First-principles data

With DFT-HSE06, we obtain for Ag on the Ga site in monoclinic gallium(III) oxide (charge +1, spin 1/2, on the Ga site with 6 O at a mean 2.00 Å, about C1 symmetry, nucleus: O with 3 Ga at 1.87 to 2.04 Å and 1 Ag at 2.22 Å, 4.36 Å from the atom with the most spin) a net p spin on the atom (in its PAW sphere) of 0.149 electrons.
Calculations on a complex of Hf on the Al site and an Al-site vacancy in alpha-aluminum oxide (charge +2, spin 2, about C1 symmetry, nucleus: O with 3 Al at 1.90 to 2.05 Å, 2.84 Å from the atom with the most spin) with DFT-HSE06 (remark: the ground state is unsure) yield a net p spin on the atom (in its PAW sphere) of 0.659 electrons.